Simulation summary

Q: What does SevenNet-l3i5 (machine-learned potential) give for ordered LiTa0.5Nb0.5O3 in Pmm2, #25?
A: The cell volume per atom is 12.9 Å³ per atom.